Simulation summary

r2SCAN+rVV10 run on Ag2SiF6 in P-3m1 finished: enthalpy of formation = -2.49 eV per atom
r2SCAN+rVV10 run on O1 Sc3 Zr1 in P4/mmm finished: largest atomic magnetic moment = 1.00 Bohr magnetons, spontaneous magnetization = 0.00 T, Fermi-level spin polarization magnitude = 0.00 %, energy of the lowest non-ferromagnetic order relative to the ferromagnetic state = -34 meV per magnetic atom
RPBE run on Nb3 Te1 (110) in Pm-3n finished: adsorption energy of atomic hydrogen at the GGA-RPBE level = -0.78 eV, adsorption energy of atomic nitrogen at the GGA-RPBE level = -2.04 eV, difference in energy of adsorption (H minus N) at the GGA-RPBE level = 1.26 eV
HSE06 run on Al5Sb3Te3 in Pmm2 finished: calculated E_gap = 1.48 eV
an optimally tuned hybrid (PBE-based) run on Na1 O4 Re1 in I4_1/a finished: tuned short-range exact-exchange mixing parameter = 26.5 %, Wannier function spread (tuning orbital) = 3.76 Å²
r²SCAN run on Be1 Te4 Zn3 in P-43m finished: area-weighted mean surface energy from the Wulff construction = 0.33 J m⁻², percentage area of the main crystallographic form in the equilibrium habit = 100 %, equilibrium crystal shape (ECS) flatness = 1, elongation of the equilibrium crystal shape = 1, particle sphericity from the Wulff construction = 0.905, energy of formation of a 5 nm nanocrystal = -0.455 eV per atom
r²SCAN run on AgMg2GaTe4 in I-42m, (102) surface finished: surface formation energy = 0.35 J m⁻²
r²SCAN run on ZrNb5C5 in Cm finished: mean atomic volume = 12.5 A^3/atom